First-principles data

[v2-sregTM] CaMnIrGe₂ in I4̄m2: theoretical band gap = 0.00 eV
[DFT (PBEsol)] Au₄In₄Te₃Se₅ in P1: formation enthalpy = -0.26 eV/atom
[HSE06 hybrid DFT] Ba₄Ti₃O₁₀ in Fmm2, hafnium incorporated on the titanium sublattice (Hf_{Ti}) (site 1 of 2), 1 in 6: lattice parameter along the a axis = 5.717 Å, lattice parameter b = 29.25 Å, c = 5.737 Å, ⟨d⟩ from the doped site to its 6 NNs = 2.084 Å, ΔV_atom/V_atom = 1.561 %
[PBEsol+SOC] TaCo in P63/mmc: density of states within about 0.4 eV of the Fermi energy = 1.176 states/eV per atom
[r2SCAN meta-GGA] (001)-oriented Ag₃TeS₃ surface in P2₁/m, 8.1 Å film: average nearest-neighbor distance = 2.447 Å, slab thickness d between the centres of the outermost atoms = 6.819 Å, minimum nearest-neighbour distance = 2.387 Å
[DFT (PBEsol)] InGa₂Te₃, neutral tellurium vacancy (V_{Te}) (site 2 of 6) in a sheet, 36-atom cell: vertical height h between the lowest and highest atoms = 5.713 Å, average outward breathing displacement of the defect's nearest neighbours = -0.145 Å, maximum atomic displacement in the host lattice = 0.759 Å
[HSE06 hybrid DFT] Ca2AgAl7 in P-4m2, Li substituting for Ag, 1 in 4: density of states within about 0.4 eV of the Fermi energy = 0.209 states/eV per atom
[r2SCAN meta-GGA] CdHgTe₂ in P3m1, neutral cadmium on the tellurium site (Cd_{Te}) (site 6 of 6), 36-atom cell: theoretical E_LUMO − E_HOMO = 0.000 eV, theoretical widest gap in the density of states around E_F = 0.342 eV
[TM] α-Sn in Fd-3m, Se substituting for Sn, 1 in 32 (remark: doubtful: it includes the strain energy of another functional's geometry): energy of substitution = 0.63 eV
[HSE06 hybrid DFT] Mg₂Cr₂O₇ in C2/m (remark: doubtful: it includes the strain energy of another functional's geometry): formation enthalpy = -2.03 eV/atom
[HSE06 hybrid DFT] K4IrO4 in C2/m: lattice parameter along the a axis = 9.231 Å, lattice parameter b = 6.337 Å, c = 6.217 Å
[r2SCAN+rVV10] LaMn₂BSi₂ in P4/mmm, neutral silicon on the manganese site (Si_{Mn}), 24-atom cell: density of states within about 0.4 eV of the Fermi energy = 0.411 states/eV per atom, spin polarization around the Fermi energy = -12.06 %, total spin moment per cell = 17.78 μB, maximum local spin moment = 2.782 μB